Calculated properties

At the revPBE level, HfVO4 in I41md shows a net spin moment of 0.17 μB per atom.

At the MACE-MPA-0 (machine-learned potential) level, Zr2PbBaO6 in I4mm, No. 107 shows a ΔE_f of -2.98 eV/atom.

According to DFT-PBEsol, NiCoSi4 in C2/m, No. 12 has a d_min(Ni–first shell) of 2.309 Å and a maximum distance from Ni to its first-shell neighbors of 2.340 Å.

At the GW (G0W0@PBE) level, SrGeTi2O6 in P4mm, No. 99 shows a calculated E_g^dir of 4.094 eV.